Within r2SCAN+rVV10, Pb4SiS6 (space group Cc, monoclinic) is found to have an average volume per atom of 26 Å³ per atom.
Within r2SCAN+rVV10, La3Co2TlSn6 (space group Cmmm, orthorhombic) is found to have an average volume per atom of 25 Å³ per atom.